r2SCAN+rVV10 run on CoAl(110) on MgSiN2(010) (β-NaFeO2 structure) (remark: this method failed its lab check) finished: ideal work of separation (W_sep) = 1.92 J/m2, work of adhesion Wad (at most 2γ_metal) = 1.92 J/m2, wetting angle = 106 °
r2SCAN+rVV10 run on SrAgP(10-10) [P63/mmc] on SnO(001) [P4/nmm] finished: separation work = 0.47 J/m2, minimum distance across the interface d_min = 2.61 angstrom, interfacial dipole shift = -0.39 eV
r2SCAN+rVV10 run on bilayer with ZrSSe on top of PtSeS finished: interlayer binding energy = 14.38 meV/Å^2, van der Waals gap = 3.339 angstrom, dipole-induced potential step at the interface = -0.01 eV
r2SCAN+rVV10 run on CdZnTe2(112) [P-4m2] [zincblende (110)] on Sr2In2O5(100) [Ima2] finished: minimum distance across the interface d_min = 1.83 angstrom, interfacial dipole shift = 1.08 eV
DFT (r2SCAN) run on Ge(001)/NiGe(212) heterointerface with In atoms occupying Ge sites, 2D concentration of 1.55×10¹⁴ atoms per cm² (remark: the contact is strongly strained; an idealized interface; this method failed its lab check) finished: energy relative to the main interface site (Ge site, third atomic layer of NiGe) = 0.00 eV, site energy when replacing germanium in the interior of NiGe, with the main interface site taken as zero = 0.48 eV
r2SCAN+rVV10 with HSE06 band edges run on ZnSiAs2(110) [I-42d] grown on TlErS2(0001) [R-3m] (remark: 4f levels left out) finished: ΔEv (ZnSiAs2 relative to TlErS2) = -0.56 eV, ΔEc (ZnSiAs2 relative to TlErS2) = -0.68 eV
DFT (r2SCAN) run on amorphous SiO2/predominantly crystalline HfO2 with an oxide layer of 75% actinium and 25% europium (remark: a learned potential made the glass) finished: ΔVt = -0.591 V, increase in total thickness (Δd) = 3.179 angstrom, (E − E_crystalline oxide) per cation = -0.551 eV
DFT (r2SCAN) run on amorphous SiO2/predominantly crystalline HfO2 with an oxide layer of 75% scandium and 25% bismuth (remark: a learned potential made the glass) finished: ΔVt = -0.292 V, increase in total thickness (Δd) = 2.372 angstrom, (E − E_crystalline oxide) per cation = 0.053 eV